Q: What does PBEsol give for the band of the Hf-Cl stretch of Cl bonded to Hf (mixed with the Hf-O stretch of OH bonded to Hf and Si; the lower in wavenumber of 2 such; one mode per cell) at the reacting site after the step O-HfCl3* + MeOH → O-HfCl2(OMe)* + HCl (earlier: HfCl4 binds at O-H and loses Cl as HCl) on α-cristobalite SiO2(101) surface with 4.9 single silanol groups per nm² (1.6 nm² per periodic cell) (remark: such values missed their lab check in r2SCAN+rVV10; the product may have lower forms; less sure, as it couples to atoms that were held)?
A: The harmonic frequency ω is 319 1/cm.